With DFT (PBEsol), we obtain for the (010) surface plane of CaLaNiCu (Amm2, #38) (3.9 Å film) a work function of 2.74 eV. Calculations on a thin (100)-oriented layer of Ba2In3Bi2 (about 12 Å thick (on the ordered crystal's own axes)) with hybrid DFT (HSE06) (remark: doubtful: this k-mesh is coarse for a metal) yield a work function of 3.23 eV. With rev-vdW-DF2, we obtain for the (100) surface plane of YTiNbIr2 (I-4m2, #119) (8.6 Å film) a work function of 4.18 eV. Calculations on a thin (001)-oriented layer of Ta3Mo (about 11 Å thick ({332} on the underlying cubic axes)) with HISS yield a work function of 3.97 eV.